Simulation summary

compound & symmetry & case & theory & remark & result \\
\hline
BaMgPtGe2 & I-4m2 & - & DFT-LDA & - & density of states within about 0.2 eV of the Fermi level 0.423 states/eV per atom \\
MoTa & P4/nmm, #129 & - & r²SCAN & - & density of states within about 0.2 eV of the Fermi level 0.667 states/eV per atom \\
V5Ru6Si & Cmmm & (010) surface, 6.3 Å film & r²SCAN & - & density of states within about 0.2 eV of the Fermi level 0.899 states/eV per atom \\
Ti3NbRu4 & P4/mmm & (110) surface, 6.5 Å film & GGA-PBEsol & - & density of states within about 0.2 eV of the Fermi level 0.797 states/eV per atom \\
rutile ruthenium dioxide & - & (110) surface, slab thickness = 9.5 Å & HSEsol & - & density of states within about 0.2 eV of the Fermi level 0.469 states/eV per atom \\
SnPd6Ca2 & P-3m1, #164 & - & WC & - & density of states within about 0.2 eV of the Fermi level 0.403 states/eV per atom \\
MgTi2C & P63/mmc & - & vdW-DF3-opt2 & - & density of states within about 0.2 eV of the Fermi level 0.776 states/eV per atom \\
AuCuSi & F-43m & (110) surface, 4.0 Å film & DFT-LDA & doubtful & density of states within about 0.2 eV of the Fermi level 0.434 states/eV per atom \\
D019 Ir3W & P63/mmc, #194 & (0001) surface, slab thickness = 4.4 Å & BLYP & - & density of states within about 0.2 eV of the Fermi level 1.310 states/eV per atom \\
Rh2Ni & Pmmn & (010) surface, 9.2 Å film & GGA-PBEsol & - & density of states within about 0.2 eV of the Fermi level 1.759 states/eV per atom; spin polarisation near the Fermi level -8.64 %; largest spin moment on one atom 0.522 μB \\
HfSbS4 & C2/m, #12 & - & r²SCAN+D3(BJ) & - & density of states within about 0.2 eV of the Fermi level 0.291 states/eV per atom \\
In4GeS3 & I4/mmm & (100) surface, 13.9 Å film & GGA-PBEsol & - & density of states within about 0.2 eV of the Fermi level 0.249 states/eV per atom \\
ScCu2Si & Cmcm & - & HSE & - & density of states within about 0.2 eV of the Fermi level 0.292 states/eV per atom \\
Sn2Te3 & R-3m, #166 & isolated sheet, 3 monolayers & MS1 & doubtful & density of states within about 0.2 eV of the Fermi level 0.496 states/eV per atom \\
ZrHf2S4Te2 & C2/m, #12 & isolated sheet, 2 monolayers & rVV10 & - & density of states within about 0.2 eV of the Fermi level 0.154 states/eV per atom \\
PtHfSe2Te2 & Cm, #8 & isolated sheet, 3 monolayers & rVV10 & - & density of states within about 0.2 eV of the Fermi level 0.235 states/eV per atom \\
Fe5Si & P-3m1 & (11-20) surface, 3.9 Å film & GGA-PBEsol & - & density of states within about 0.2 eV of the Fermi level 1.057 states/eV per atom; spin polarisation near the Fermi level -45.30 %; largest spin moment on one atom 2.446 μB \\
GaAg2SrSi & - & (100)-cut slab, ~9 Å thick, indexed on the ordered crystal's axes & TM & - & density of states within about 0.2 eV of the Fermi level 0.363 states/eV per atom \\
Sr3Au2Sn2 & C2/m & (001) surface, 7.6 Å film & optPBE-vdW & - & density of states within about 0.2 eV of the Fermi level 0.962 states/eV per atom \\
Bi2Hg & P-3m1, #164 & (10-10) surface, slab thickness = 3.9 Å & GGA-PBEsol & - & density of states within about 0.2 eV of the Fermi level 0.379 states/eV per atom \\
Au3PdHf2 & P4mm, #99 & (110) surface, slab thickness = 4.9 Å & r²SCAN & - & density of states within about 0.2 eV of the Fermi level 0.658 states/eV per atom \\
La4InTe3 & I4/mmm & (100) surface, 9.6 Å film & BLYP & - & density of states within about 0.2 eV of the Fermi level 0.527 states/eV per atom \\
IrLaCa2 & Pnma, #62 & (010) surface, slab thickness = 4.8 Å & GGA-PBEsol & - & density of states within about 0.2 eV of the Fermi level 0.698 states/eV per atom \\
Bi2ZnSc6 & P-62m, #189 & (10-10) surface, slab thickness = 13.5 Å & GGA-PBEsol & - & density of states within about 0.2 eV of the Fermi level 1.648 states/eV per atom \\